Simulation summary

Within DFT (LDA), a F_O center (next to 2 Ru and 1 W) in RuWO₅ in Amm2 (10% F substitution) is found to have a density of states within about 0.4 eV of the Fermi energy of 0.232 states/eV per atom.